heavily doped SiGe (F-43m) with 3.12% substitution of Ge by V ([V] = 7.3×10²⁰ cm⁻³), ordered alloy supercell, periodic charge-neutral doping, pristine r2SCAN lattice constants, SOC not included / TASK on r²SCAN geometries (remark: not checked against measurements) / mean energy of the lowest majority-spin V d level in the valence band (above the valence band edge) -1.27 eV / bottom of the lowest majority-spin V d level in the valence band (above the valence band edge) -1.64 eV / top of the lowest majority-spin V d level in the valence band (above the valence band edge) -1.15 eV / filling of the lowest majority-spin V d level in the valence band 100 % / share on V of the lowest majority-spin V d level in the valence band 33 %
decomposition of *CH$_{3}$OH to *CH$_{3}$ and *OH on CO-modified Mo(110) (CO coverage 7.1 nm⁻²), surface cell area 1.12 nm² / rev-vdW-DF2 (remark: not checked against measurements) / ΔE$_{rxn}$ (species adsorbed separately) -1.35 eV